Simulation summary

FeNbS3 in P2_1/m by r2SCAN+rVV10 → incompressibility 38 GPa